DFT results

r2SCAN+rVV10 gives initially unpassivated rhodium (100) surface with sulfur adsorbed to an areal density of 7.0 atoms/nm² (1.15 nm² surface cell) (remark: its electronic state is in doubt; r2SCAN+rVV10's magnetism here may be an artefact) a mean Bader charge before the modification (surface Rh bonded to 2 S of the added atoms) of -0.04 e, a mean Bader charge after the modification (surface Rh bonded to 2 S of the added atoms) of 0.15 e, a mean length of the intact back bonds to Rh before the modification (surface Rh bonded to 2 S of the added atoms) of 2.650 Å and a mean length of the intact back bonds to Rh after the modification (surface Rh bonded to 2 S of the added atoms) of 2.693 Å. r2SCAN+rVV10 gives initially unpassivated gold (100) surface with fluorine adsorbed to an areal density of 8.9 atoms/nm² (1.34 nm² surface cell) (remark: a rebuilt layer, which a real surface needn't reach) a mean Bader charge before the modification (surface Au bonded to 1 F of the added atoms) of -0.05 e, a mean Bader charge after the modification (surface Au bonded to 1 F of the added atoms) of 0.27 e, a mean length of the intact back bonds to Au before the modification (surface Au bonded to 1 F of the added atoms) of 2.891 Å and a mean length of the intact back bonds to Au after the modification (surface Au bonded to 1 F of the added atoms) of 2.888 Å.